Simulation summary

crystal	symmetry	system	theory	remark	result
CsMgBr₃	P6₃/mmc, #194	(101̄0) face, 13.1 Å slab	PBEsol+D3(BJ)	-	surface energy 0.28 J/m2
famatinite-type Cu₃SbSe₄	-	Pd at the Sb position, 1/4 substitution	LDA	doubtful: it includes the strain energy of another functional's geometry	substitution energy 0.36 eV
FePTe	P21/c	(001) surface, 13.7 Å film	r²SCAN	-	work function 4.73 eV
Sc₁₀TaGe₅	Amm2, #38	two solute atoms far from each other	PET-MAD-S 1.6 (machine-learned potential)	-	interaction energy of the pair (negative for attraction) 0.208 eV
Pd₂P	Cmc2₁, #36	-	BEEF-vdW	-	density of states within about 0.4 eV of the Fermi level 0.347 states/eV per atom
In₂Al₄N₃P₃	P3m1, #156	Ge at the Al position (site 4 of 4), 1/12 substitution	r²SCAN	doubtful	substitution energy 1.68 eV
Sc4AlInN6	Cmmm	-	MS2	doubtful: it includes the strain energy of another functional's geometry	formation energy -1.47 eV/atom
RuIr2Cu2Al4	I-4m2	-	GGA-PBEsol	-	formation energy 0.00 eV/atom
MgZn₂S₂Te	Imm2, #44	(100) face, 6.0 Å slab	TASK	-	computed band gap 2.89 eV
CuCNS	P63mc	B substituting for Cu, 1 in 8	r2SCAN+rVV10	-	net spin moment of the cell 2 μB; largest spin moment on one atom 0.202 μB
ZrW₂O₈	P3̄m1, #164	-	HSE06+D3	doubtful: the cell is unstable against strain in DFT	shear modulus (Hill average) 16.73 GPa; Young's modulus (Hill average) 43.36 GPa; elastic constant C11 110.9 GPa; elastic constant C12 55.62 GPa; elastic constant C13 21.20 GPa; elastic constant C33 22.02 GPa
Mn2FePt2Ni7	Cmmm	neutral Pt vacancy, 24-atom cell, from the pure elements	HSE06	doubtful: it includes the strain energy of another functional's geometry	formation energy 3.00 eV